Relaxed structures from a DFT study of these cases:
- the reaction Zn* + F* + Htfac(g) → Zn(tfac)* + HF(g) (tfac = trifluoroacetylacetonate) at a top Zn atom (originally bonded to 5 F) on ZnF2(110)
- the reaction Zn(tfac)* + F* → Zn vacancy + ZnF(tfac)(g) (tfac = trifluoroacetylacetonate) at a top Zn atom (originally bonded to 5 F) on ZnF2(110)
- the reaction Zn* + 2 F* → Zn vacancy + ZnF2(g) at a top Zn atom (originally bonded to 5 F) on ZnF2(110)
- the reaction Zn* + 2 F* + Htfac(g) → Zn vacancy + ZnF(tfac)(g) + HF(g) (tfac = trifluoroacetylacetonate) at a top Zn atom (originally bonded to 5 F) on ZnF2(110)
- the vacancy left by removing a top Zn atom (originally bonded to 5 F) and 2 F on ZnF2(110)
- the etch reaction ZnF2(s) + Htfac(g) → ZnF(tfac)(g) + HF(g) (tfac = trifluoroacetylacetonate) of bulk ZnF2 (P42/mnm)
- a top Zn atom (originally bonded to 5 F) carrying 1 tfac (the surface has 1 F fewer; tfac = trifluoroacetylacetonate) on ZnF2(110)

They can include metastable forms and reference structures, such as a clean host or a free molecule. Learned potentials proposed many of the starting structures, and made any amorphous part.

A slab (C5F98H4O2Zn48), relaxed in r2SCAN+rVV10 with the first 40 atoms held:
157
Lattice="13.2354 0 0 6.6177 12.4841 0 0 0 30" pbc="T T F"
F 0.038 0 6
F 6.654 0 6
F 6.655 3.121 6
F 13.273 3.121 6
F 6.655 6.242 6
F 13.272 6.242 6
F 6.656 9.364 6
F 13.272 9.363 6
F 4.474 1.561 6.997
F 11.092 1.561 6.997
F 4.474 4.682 6.997
F 11.091 4.682 6.997
F 4.474 7.803 6.997
F 11.091 7.803 6.997
F 11.091 10.924 6.997
F 17.709 10.924 6.997
Zn 6.56 1.561 7.133
Zn 13.178 1.561 7.133
Zn 6.56 4.682 7.133
Zn 13.178 4.682 7.133
Zn 6.56 7.803 7.133
Zn 13.178 7.803 7.133
Zn 6.56 10.924 7.133
Zn 13.178 10.924 7.133
F 2.024 1.561 7.246
F 8.642 1.561 7.245
F 8.642 4.682 7.246
F 15.259 4.682 7.246
F 8.642 7.803 7.246
F 15.259 7.803 7.245
F 8.642 10.924 7.246
F 15.259 10.924 7.246
Zn 3.267 0 7.312
Zn 9.885 0 7.311
Zn 3.267 3.121 7.311
Zn 9.884 3.121 7.311
Zn 9.884 6.242 7.312
Zn 16.502 6.242 7.311
Zn 9.884 9.363 7.312
Zn 16.502 9.363 7.311
F 6.466 0 8.55
F 6.457 3.144 8.543
F 6.46 9.338 8.545
F 13.086 0.002 8.551
F 13.079 3.126 8.551
F 6.468 6.242 8.566
F 13.086 6.241 8.555
F 13.086 9.361 8.554
F 10.003 0.005 9.261
F 3.427 3.133 9.264
F 9.978 3.158 9.269
F 3.441 6.239 9.268
F 9.95 6.269 9.295
F 9.966 9.324 9.293
F 16.653 9.353 9.268
F 10.012 12.456 9.26
F 7.933 1.539 10.399
F 1.319 1.577 10.429
F 14.571 4.682 10.426
F 14.571 7.796 10.428
F 7.926 10.946 10.432
F 14.563 10.914 10.439
Zn 3.302 1.556 10.533
Zn 9.92 1.565 10.545
Zn 6.612 3.087 10.501
Zn 13.229 3.132 10.549
Zn 6.608 9.399 10.5
Zn 13.229 0.02 10.561
F 5.29 1.542 10.614
F 11.904 1.577 10.639
Zn 3.311 4.68 10.562
F 7.896 4.694 10.557
Zn 9.922 4.703 10.602
Zn 6.604 6.24 10.552
Zn 13.233 6.241 10.555
F 7.895 7.789 10.597
Zn 16.545 7.803 10.558
Zn 13.226 9.351 10.55
Zn 9.922 10.898 10.601
Zn 16.536 10.927 10.563
F 18.513 10.954 10.589
Zn 13.229 12.467 10.556
F 5.312 4.687 10.735
F 11.915 4.685 10.656
F 5.308 7.784 10.724
Zn 9.921 7.807 10.705
F 11.918 7.793 10.664
F 11.92 10.915 10.659
F 3.217 0.036 11.822
F 9.795 3.09 11.842
F 9.847 0.001 11.858
F 3.267 3.128 11.862
F 9.839 6.2 11.917
F 16.487 6.243 11.861
F 9.834 9.402 11.923
F 16.512 9.355 11.871
F 6.709 2.952 12.491
F 13.393 3.123 12.54
F 13.459 6.22 12.543
F 13.455 9.356 12.532
F 6.593 9.539 12.477
F 0.064 0.048 12.564
F 6.779 -0.001 12.563
F 6.595 6.21 12.768
F 11.25 7.814 13.626
Zn 6.66 4.487 13.73
F 8.598 7.797 13.739
Zn 6.66 7.987 13.695
Zn 9.962 0.002 13.814
Zn 3.338 3.115 13.819
Zn 9.939 3.124 13.808
F 11.199 4.618 13.76
Zn 3.315 6.241 13.806
Zn 16.577 9.365 13.827
F 11.236 10.988 13.756
Zn 9.964 12.475 13.781
F 4.593 1.576 13.936
F 11.189 1.564 13.909
Zn 13.242 7.793 13.946
Zn 13.262 10.895 13.94
Zn 6.661 1.478 14.043
Zn 13.279 1.578 13.983
F 8.634 4.633 13.971
F 4.633 4.713 13.989
Zn 13.248 4.674 13.961
Zn 9.98 6.264 13.954
F 4.634 7.758 13.981
Zn 9.957 9.338 13.999
F 17.814 10.915 13.974
Zn 6.673 10.991 14.041
F 8.689 10.988 13.953
F 2.135 1.555 14.086
F 8.731 1.552 14.138
F 15.392 4.675 14.108
F 15.388 7.811 14.122
F 15.36 10.93 14.09
F 6.573 3.137 15.079
F 13.274 3.131 15.112
F 13.167 6.234 15.096
F 6.596 9.321 15.06
F 13.222 9.347 15.102
F 13.181 0.047 15.17
F 13.202 12.415 15.17
O 9.871 6.517 15.847
O 10.081 9.432 15.904
F 11.174 4.349 16.587
C 10.737 6.682 16.758
C 10.876 9.166 16.849
H 12.091 10.896 16.918
C 11.236 7.863 17.267
C 11.166 5.377 17.454
C 11.435 10.34 17.594
H 10.614 11.006 17.869
F 12.374 5.443 18.022
H 11.946 7.786 18.076
F 10.277 5.069 18.421
H 11.995 10.056 18.481

A slab (C5F98H4O2Zn48), relaxed in r2SCAN+rVV10 with the first 40 atoms held:
157
Lattice="13.2354 0 0 6.6177 12.4841 0 0 0 30" pbc="T T F"
F 0.038 0 6
F 6.654 0 6
F 6.655 3.121 6
F 13.273 3.121 6
F 6.655 6.242 6
F 13.272 6.242 6
F 6.656 9.364 6
F 13.272 9.363 6
F 4.474 1.561 6.997
F 11.092 1.561 6.997
F 4.474 4.682 6.997
F 11.091 4.682 6.997
F 4.474 7.803 6.997
F 11.091 7.803 6.997
F 11.091 10.924 6.997
F 17.709 10.924 6.997
Zn 6.56 1.561 7.133
Zn 13.178 1.561 7.133
Zn 6.56 4.682 7.133
Zn 13.178 4.682 7.133
Zn 6.56 7.803 7.133
Zn 13.178 7.803 7.133
Zn 6.56 10.924 7.133
Zn 13.178 10.924 7.133
F 2.024 1.561 7.246
F 8.642 1.561 7.245
F 8.642 4.682 7.246
F 15.259 4.682 7.246
F 8.642 7.803 7.246
F 15.259 7.803 7.245
F 8.642 10.924 7.246
F 15.259 10.924 7.246
Zn 3.267 0 7.312
Zn 9.885 0 7.311
Zn 3.267 3.121 7.311
Zn 9.884 3.121 7.311
Zn 9.884 6.242 7.312
Zn 16.502 6.242 7.311
Zn 9.884 9.363 7.312
Zn 16.502 9.363 7.311
F 13.077 0.023 8.542
F 13.082 6.22 8.543
F 6.46 0.004 8.551
F 6.461 3.119 8.553
F 13.082 3.119 8.554
F 6.468 6.24 8.559
F 6.47 9.363 8.558
F 13.084 9.367 8.552
F 10.039 0.016 9.265
F 3.348 3.116 9.267
F 10.058 3.148 9.267
F 3.356 6.23 9.269
F 10.021 6.256 9.293
F 9.995 9.331 9.289
F 16.622 9.369 9.263
F 9.98 12.472 9.268
F 7.939 1.563 10.426
F 14.56 7.827 10.396
F 7.928 10.908 10.428
F 14.561 10.948 10.438
Zn 6.611 0.013 10.55
F 1.289 1.579 10.521
Zn 3.302 1.555 10.544
Zn 9.927 1.568 10.537
Zn 13.219 3.119 10.536
F 7.931 4.673 10.463
F 14.535 4.652 10.516
Zn 13.223 6.274 10.498
F 7.932 7.791 10.514
Zn 6.61 12.452 10.5
F 5.283 1.562 10.644
Zn 6.613 3.12 10.554
Zn 3.3 4.681 10.565
F 5.274 4.662 10.625
Zn 9.926 4.708 10.605
Zn 6.608 6.232 10.559
F 5.276 7.792 10.627
F 11.919 7.821 10.645
Zn 16.536 7.806 10.561
Zn 6.609 9.347 10.567
Zn 13.225 9.383 10.553
Zn 9.921 10.895 10.587
Zn 16.536 10.927 10.562
F 18.515 10.919 10.608
F 11.937 1.573 10.733
F 11.952 4.664 10.742
Zn 9.92 7.803 10.717
F 11.916 10.946 10.659
F 3.186 0.031 11.841
F 9.84 3.083 11.83
F 9.881 0.012 11.863
F 3.217 3.117 11.861
F 9.897 6.193 11.927
F 16.444 6.238 11.868
F 9.867 9.422 11.927
F 16.468 9.368 11.862
F 6.592 6.189 12.546
F 13.492 6.354 12.462
F 13.436 9.421 12.543
F 6.72 12.364 12.488
F 6.769 0.045 12.553
F 6.682 3.091 12.555
F 6.611 9.379 12.563
F 13.383 3.088 12.757
F 11.292 7.781 13.615
Zn 13.283 1.388 13.745
Zn 13.259 4.846 13.714
F 8.654 7.797 13.714
Zn 3.326 0.002 13.794
Zn 9.973 0.012 13.818
Zn 3.341 3.128 13.807
Zn 9.951 3.14 13.789
F 11.317 4.555 13.752
Zn 16.54 6.254 13.823
Zn 16.582 9.372 13.816
F 11.225 10.99 13.841
F 4.534 1.558 13.947
F 8.72 4.635 13.93
F 4.562 7.806 13.936
Zn 6.662 1.568 13.989
F 11.269 1.599 13.954
F 4.515 4.7 13.981
Zn 6.669 4.68 13.982
Zn 9.949 6.296 14.006
Zn 6.671 7.776 13.98
Zn 13.252 7.876 13.971
Zn 9.971 9.344 13.981
Zn 6.674 10.854 14.037
F 17.823 10.947 13.961
F 8.705 11 14.041
Zn 13.274 10.96 13.954
F 2.048 1.613 14.121
F 8.783 1.556 14.119
F 15.269 4.639 14.095
F 15.345 7.813 14.121
F 15.37 10.934 14.095
F 13.253 6.221 15.036
F 6.602 0.016 15.132
F 13.201 0.041 15.08
F 6.553 3.12 15.117
F 6.601 6.225 15.125
F 13.219 9.411 15.13
F 6.59 9.317 15.163
O 10.04 8.89 15.844
O 10.207 6.001 15.881
F 11.996 4.149 16.501
H 11.553 10.844 16.651
C 11.061 6.334 16.751
C 10.911 8.814 16.758
C 11.42 7.583 17.225
C 11.716 5.109 17.419
C 11.362 10.084 17.41
H 12.172 7.617 17.999
H 12.253 9.95 18.019
H 10.549 10.444 18.048
F 12.855 5.383 18.062
F 10.868 4.556 18.302

A slab (C5F98H4O2Zn48), relaxed in r2SCAN+rVV10 with the first 40 atoms held:
157
Lattice="13.2354 0 0 6.6177 12.4841 0 0 0 30" pbc="T T F"
F 0.038 0 6
F 6.654 0 6
F 6.655 3.121 6
F 13.273 3.121 6
F 6.655 6.242 6
F 13.272 6.242 6
F 6.656 9.364 6
F 13.272 9.363 6
F 4.474 1.561 6.997
F 11.092 1.561 6.997
F 4.474 4.682 6.997
F 11.091 4.682 6.997
F 4.474 7.803 6.997
F 11.091 7.803 6.997
F 11.091 10.924 6.997
F 17.709 10.924 6.997
Zn 6.56 1.561 7.133
Zn 13.178 1.561 7.133
Zn 6.56 4.682 7.133
Zn 13.178 4.682 7.133
Zn 6.56 7.803 7.133
Zn 13.178 7.803 7.133
Zn 6.56 10.924 7.133
Zn 13.178 10.924 7.133
F 2.024 1.561 7.246
F 8.642 1.561 7.245
F 8.642 4.682 7.246
F 15.259 4.682 7.246
F 8.642 7.803 7.246
F 15.259 7.803 7.245
F 8.642 10.924 7.246
F 15.259 10.924 7.246
Zn 3.267 0 7.312
Zn 9.885 0 7.311
Zn 3.267 3.121 7.311
Zn 9.884 3.121 7.311
Zn 9.884 6.242 7.312
Zn 16.502 6.242 7.311
Zn 9.884 9.363 7.312
Zn 16.502 9.363 7.311
F 13.082 0.023 8.54
F 13.084 6.218 8.544
F 6.47 0.007 8.554
F 6.467 3.122 8.552
F 13.084 3.12 8.554
F 6.471 6.238 8.557
F 6.477 9.361 8.558
F 13.091 9.366 8.557
F 10.025 0.013 9.265
F 3.333 3.118 9.268
F 10.041 3.15 9.268
F 3.344 6.23 9.27
F 10.006 6.253 9.293
F 9.978 9.334 9.288
F 16.607 9.368 9.264
F 9.96 12.472 9.269
F 7.935 1.567 10.45
F 14.554 7.827 10.412
F 1.279 1.582 10.544
Zn 3.293 1.556 10.545
Zn 9.921 1.565 10.536
Zn 13.212 3.122 10.536
F 7.922 4.672 10.489
F 14.528 4.654 10.532
Zn 13.217 6.277 10.502
F 7.924 7.786 10.53
F 7.919 10.908 10.452
F 14.555 10.947 10.458
Zn 19.834 12.452 10.496
Zn 6.602 0.011 10.559
F 5.277 1.565 10.621
Zn 6.602 3.118 10.55
Zn 3.292 4.683 10.566
F 5.267 4.664 10.614
Zn 9.918 4.708 10.602
Zn 6.597 6.233 10.554
F 5.267 7.791 10.61
F 11.911 7.819 10.628
Zn 16.527 7.806 10.563
Zn 6.601 9.346 10.571
Zn 13.216 9.383 10.57
Zn 9.913 10.9 10.597
F 11.907 10.946 10.642
Zn 16.528 10.923 10.567
F 18.506 10.912 10.586
F 11.929 1.577 10.71
F 11.944 4.665 10.742
Zn 9.915 7.798 10.711
F 3.207 0.044 11.845
F 9.871 3.086 11.829
F 9.892 0.01 11.864
F 3.221 3.121 11.863
F 9.92 6.186 11.934
F 16.451 6.238 11.874
F 9.877 9.408 11.913
F 16.474 9.363 11.87
F 6.549 6.199 12.545
F 13.452 6.359 12.47
F 6.648 12.368 12.479
F 6.732 0.05 12.56
F 6.631 3.087 12.556
F 6.56 9.367 12.568
F 13.401 9.416 12.559
F 13.333 3.106 12.765
F 11.267 7.781 13.637
Zn 13.261 1.388 13.733
Zn 13.234 4.862 13.718
F 8.638 7.797 13.716
Zn 9.964 0 13.821
Zn 3.314 3.126 13.809
Zn 9.922 3.127 13.783
Zn 16.527 6.253 13.83
Zn 16.545 9.365 13.827
F 11.206 10.99 13.835
Zn 9.929 12.482 13.813
F 11.284 4.547 13.917
F 8.69 4.622 13.871
Zn 6.642 4.68 13.946
F 8.667 10.998 13.893
F 4.51 1.567 13.991
Zn 6.639 1.572 13.997
F 11.247 1.595 13.968
F 4.499 4.697 14.004
Zn 9.951 6.283 14.01
F 4.548 7.808 13.985
Zn 6.654 7.779 13.975
Zn 13.218 7.88 14.026
Zn 9.963 9.344 13.961
Zn 6.657 10.859 14.035
F 17.807 10.927 13.998
Zn 13.243 10.96 13.993
F 8.764 1.546 14.103
F 2.019 1.611 14.096
F 15.25 4.64 14.089
F 15.324 7.799 14.115
F 15.35 10.937 14.077
F 6.604 0.034 15.14
F 13.185 0.046 15.072
F 6.594 3.14 15.124
F 6.616 6.215 15.124
F 13.215 6.211 15.055
F 6.655 9.32 15.174
F 13.234 9.417 15.156
O 9.934 6.157 15.913
O 10.027 9.1 15.862
F 8.664 11.218 16.66
H 7.961 4.61 16.838
C 9.096 6.398 16.834
C 9.169 8.889 16.765
C 8.696 7.683 17.252
C 8.542 5.204 17.55
C 8.693 10.163 17.494
H 9.37 4.582 17.895
H 7.97 7.733 18.049
F 7.478 10.046 18.042
H 7.906 5.468 18.391
F 9.557 10.465 18.483
